Simulation summary

## Al2 Si1 Te1 (space group I-42d)
r2SCAN meta-GGA results
directional harmonic mean hole mass ⟨1/mh*⟩⁻¹: 0.271 m₀
shear modulus (VRH average): 33.27 GPa
polycrystalline Young's modulus (Hill): 83.94 GPa
elastic stiffness constant C11: 88.73 GPa
elastic stiffness constant C12: 43.17 GPa

## Cu2GaBS4 (space group I-4)
GGA-PBEsol results
directional harmonic mean hole mass ⟨1/mh*⟩⁻¹: 0.858 m₀
shear modulus (VRH average): 49.01 GPa
polycrystalline Young's modulus (Hill): 127.2 GPa
elastic stiffness constant C11: 147.2 GPa
elastic stiffness constant C12: 81.60 GPa

## Ga2 Se3 Te1 Zn1 (space group P1)
DFT-LDA results
directional harmonic mean hole mass ⟨1/mh*⟩⁻¹: 0.215 m₀

## Ge1 Pt1 Zr1 (space group F-43m)
DFT-LDA results
directional harmonic mean hole mass ⟨1/mh*⟩⁻¹: 0.382 m₀

## Ba2 H2 Se1 (space group I4/mmm)
HSE06 hybrid DFT results
remark: doubtful
directional harmonic mean hole mass ⟨1/mh*⟩⁻¹: 2.966 m₀

## Ca1 Li2 Na2 P2 (space group R-3m)
GGA-PBEsol results
remark: doubtful
directional harmonic mean hole mass ⟨1/mh*⟩⁻¹: 0.393 m₀

## Cd4 S2 Se1 Te1 (space group Pm)
DFT-LDA results
directional harmonic mean hole mass ⟨1/mh*⟩⁻¹: 0.180 m₀
mixing energy relative to Cd4Se3Te and Cd4S3Te in the Pm structure: -2.814 meV/atom

## Li2 N2 Si1 (space group I4/mmm)
GGA-PBEsol results
directional harmonic mean hole mass ⟨1/mh*⟩⁻¹: 1.293 m₀
elastic stiffness constant C11: 63.45 GPa
elastic stiffness constant C12: 23.96 GPa
elastic stiffness constant C13: 39.74 GPa
elastic stiffness constant C33: 152.1 GPa

## ZnCd2Al2Te6 (space group P1)
GGA-PBEsol results
directional harmonic mean hole mass ⟨1/mh*⟩⁻¹: 0.444 m₀
shear modulus (VRH average): 14.98 GPa
polycrystalline Young's modulus (Hill): 38.59 GPa
νH: 0.288
longitudinal sound velocity vl (polycrystalline): 3.095 km s⁻¹

## Bi1 Br5 Cl1 Li2 Rb1 (space group P1)
r2SCAN meta-GGA results
remark: doubtful
directional harmonic mean hole mass ⟨1/mh*⟩⁻¹: 2.244 m₀

## Ca3 S4 Sr1 (space group P4/mmm)
DFT-LDA results
directional harmonic mean hole mass ⟨1/mh*⟩⁻¹: 0.463 m₀
shear modulus (VRH average): 42.17 GPa
polycrystalline Young's modulus (Hill): 104.0 GPa
elastic stiffness constant C11: 117.7 GPa
elastic stiffness constant C12: 54.24 GPa

## Ag1 Ga2 I1 S3 (space group Cm)
r2SCAN meta-GGA results
remark: doubtful
directional harmonic mean hole mass ⟨1/mh*⟩⁻¹: 1.127 m₀